Computed values

RPBE gives Ti_3 on F-terminated TiN(111), F filling every site of the next N layer (most stable structure found, including reactions with the surface) (remark: the same calculation in r2SCAN+rVV10 missed its lab check; it reacts with the surface, and a lower structure may well be missing; an idealized termination) an island binding energy per atom with respect to well-separated adatoms (> 0 if bound) of 0.91 eV, a formation energy per atom relative to the bulk metal of 0.82 eV and an Eb/n relative to isolated gas-phase atoms (positive = bound) of 3.99 eV.
r2SCAN+rVV10 gives 2-atom Rh cluster on F-covered Si(100)-(2×1), each dimer atom bearing one F (most stable structure found, including reactions with the surface) (remark: this method missed its lab check; an atom lies within the surface; it reacts with the surface, and a lower structure may well be missing) an island binding energy per atom with respect to well-separated adatoms (> 0 if bound) of 0.16 eV, a formation energy per atom relative to the bulk metal of 0.65 eV and an Eb/n relative to isolated gas-phase atoms (positive = bound) of 5.14 eV.
r2SCAN+rVV10 predicts that a 6-atom W cluster on α-cristobalite SiO2(101) with 4.9 Cl per nm² (lowest form found, unreacted with the surface) (remark: this method missed its lab check; rests on an intact structure that is metastable against reacting with the surface) has an island binding energy per atom with respect to well-separated adatoms (> 0 if bound) of 4.15 eV, an energy cost of splitting off one atom as an isolated adatom of 5.78 eV, a formation energy per atom relative to the bulk metal of 3.87 eV, an Eb/n relative to isolated gas-phase atoms (positive = bound) of 4.48 eV, a ΔE of fission into supported clusters of size 4 and 2 of 7.12 eV and a ΔE of fission into supported clusters of size 3 and 3 of 8.76 eV.